- amorphous InGaZnO4 quenched at 270 K/ps, Zn atom (bonded to 4 O at 1.93 to 2.16 Å), pristine structure from quench run 1: LAK on r2SCAN geometries (remark: such values missed their lab check; a learned potential made the glass; the sign means little, as η is near 1) QCC C_Q for Zn-67 31.5 MHz